[HSE] O adatom on freestanding monolayer 1T-PtS2 (remark: a hybrid suits the metal reservoir poorly; not checked against measurements): E_f(q = 0), O2 gas reference = -0.73 eV
[HSE] α-alumina, complex formed by an O vacancy and a Cl-on-O substitution, most favourable atomic arrangement for each defect charge (remark: not checked against measurements): minimum principal component of the elastic dipole tensor, charge state +1, Fermi level at the valence band maximum (positive for expansion) = 9.7 eV, middle of the three eigenvalues of the elastic dipole P, charge state q = +1, Fermi level pinned at the VBM, P > 0 for expansion = 14.2 eV, highest elastic dipole principal value for the defect with charge +1, Fermi level at the top of the valence band (expansion positive) = 25.5 eV
[rev-vdW-DF2] the reaction CHCHCHCHCCHCHCH* → CHCHCHCHC* + CHCHCH* on Al-terminated θ-CuAl2(001) (remark: this method missed its lab check; the surface itself rearranges): forward activation barrier from the adsorbed reactant = 1.16 eV
[HSE06 + Boltzmann transport with a constant mean free path] Y-In compound Y3In5 (Cmcm), r²SCAN geometry, b < a < c setting (remark: the same calculation in r2SCAN missed its lab check; the mean Hall coefficient's sign depends on the scattering that is assumed): 295 K ordinary Hall coeff. (low field, B along a, − for electrons, + for holes) = 1.77 ×10⁻¹⁰ m³/C, low-field ordinary Hall constant at 295 K for a field applied along the b direction (positive if hole-like) = -1.34 ×10⁻¹⁰ m³/C, initial slope dρ_H/dB of the ordinary Hall resistivity at 295 K for B ∥ c (negative if electron-like) = 0.344 ×10⁻¹⁰ m³/C, low-field ordinary Hall constant at 295 K, averaged over field directions (positive if hole-like) = 0.257 ×10⁻¹⁰ m³/C
[r²SCAN with HSE06 band edges] zinc-blende GaAs (F-43m), interstitial Cl (remark: a lower state may be missing): max. stable charge state q = 1 e, lowest stable charge state = -1 e
[ωB97M-V/C-PCM//B3LYP-D4] the aqueous cleavage of the Zn-O bond of Zn(OH)(H2O)2-OIn(OH)2(H2O) (a cluster model of an oxide of In, Ga, Zn or Sn, such as IGZO or ITO) by OH⁻, 3 further explicit waters, etchant at 1 mol/L, hydrolysis (remark: this method missed its lab check; includes the metal's uptake of water; the metal may hold too few waters; forms with a further bridge, which can be much lower, were left out): ΔG of the reactant complex vs. separated reactants (25 °C) = -65.7 kJ/mol, G(TS) − ΣG(isolated reactants) for Zn–O bond cleavage at 25 °C = -10.6 kJ/mol, G(product complex) − G(separated reactants) at 25 °C = -32.2 kJ/mol
[r²SCAN] HfO2 (polar orthorhombic Pca2₁) doped with Ba on 3.12% of the cation sublattice and charge-balanced by vacancies on 1.56% of O sites, one Hf31BaO63 quasi-random supercell as a single-domain (001) film, equibiaxial strain of +1%, Voigt axes set with 1 on the long axis and 3 on the polarization vector counted from the fluorite structure (remark: not checked against measurements): C11 = 293 GPa, C22 = 365 GPa, C33 = 366 GPa, C23 = 112 GPa, C13 = 79 GPa, C12 = 97 GPa
[r²SCAN] Hf0.5Zr0.5O2 (polar orthorhombic Pca2₁) doped with Pb on 3.12% of the cation sublattice and charge-balanced by vacancies on 1.56% of O sites, cell relaxed to zero stress, single Zr16Hf15PbO63 SQS, all units switched together via the tetragonal structure (remark: the same calculation in r2SCAN+rVV10 missed its lab check; real films switch at far lower fields): Ec (intrinsic, max. path slope, forward) = 11.8 MV/cm, intrinsic coercive field from the maximum slope of the switching path, backward = 7.6 MV/cm
[HSE06 on r²SCAN geometries] amorphous In-Ga oxide (In:Ga = 1:2), O atom (bonded to 2 In and 2 Ga; 2.78 Å from the defect) at an O vacancy (charge +2; the missing O was bonded to 2 In and 2 Ga; nearest metals In at 2.1 Å, Ga at 2.4 Å, Ga at 2.5 Å, In at 2.5 Å and Ga at 3.6 Å) (remark: such values missed their lab check; a learned potential made the glass): ¹⁷O C_Q = 4.15 MHz
[PBE0-D3(BJ)//ωB97X-D3(BJ)] gas-phase dissociative electron attachment e⁻ + AlCl2(dmp) → AlCl(dmp) + Cl⁻, dmp: 3-dimethylaminopropyl (remark: not checked against measurements): Eth (thermochemical, 0 K) = 1.78 eV
[RPBE on r²SCAN geometries] iridium (Ir) (Fm-3m), Y replacing Ir at the coherent twin interface with (111) twin plane (remark: not checked against measurements; the reference site may not be converged): E_seg at the site nearest the fault plane, negative for binding = -0.108 eV, segregation energy at the lowest-energy site near the fault (negative = bound) = -0.168 eV
[RPBE//rev-vdW-DF2] bond scission of adsorbed HCOOH that gives COOH* and H* on rhodium (111) (remark: not checked against measurements): reaction energy with each species adsorbed separately = -0.41 eV